DFT results

| Compound | System | Theory | Remark | Al 2p3/2 core ionization energy (relative to the vacuum level of the surface with no adsorbate, calibrated using one experimental peak) [eV] |
|---|---|---|---|---|
| Al2O3 (amorphous, bare surface) | surface Al atom (bonded to 3 O, and to Cl of the adsorbate; 0.2 Å below the adsorbate-free surface's top heavy atom) beside intact adsorbed AlMe2Cl, θ = 0.90 nm⁻² | HSE06 ΔSCF on r2SCAN+rVV10 geometries | its lab check passed, but had no case like this; one small patch, and a learned potential made the glass; its calibration, in a metal, may not carry over; at best metastable, as a reacted form is lower | 80.00 |